Calculated properties

compound  space group  case  functional  remark  result
Sn4Si4CGe7  #1  Si-site Ga (site 4 of 4), 1 in every 8 substituted  DFT (r2SCAN)  -  substitution energy -0.09 eV
SrMg3La2  P4/mmm  (110) surface, 5.6 Å film  hybrid DFT (HSE06)  -  computed band gap E_g 0.00 eV
MgPt4PdSb  #123  neutral Sb-on-Pt antisite, relative to the pure elements, supercell of 28 atoms  revTPSS  doubtful: it includes the strain energy of another functional's geometry  defect formation energy 0.54 eV
TiPdSi  P-62m  Mn substituting for Ti, 1 in 9  hybrid DFT (HSE06)  -  N(E) within ~0.4 eV of E_F 0.368 states/eV per atom; near-E_F spin polarization 6.61 %; total magnetization of the cell 2.342 μ_B; largest on-site spin moment 4.310 μ_B